Computed values

## F2O6P2Ti (P-3, No. 147), Si-for-P substitution, 1 of 6 replaced
r2SCAN+rVV10 results
remark: doubtful: the moment doesn't fit the electron count, so bands are partly filled on this k-mesh
calculated widest band gap in the vicinity of the Fermi level: 2.971 eV
calculated occupied-unoccupied gap: 0.000 eV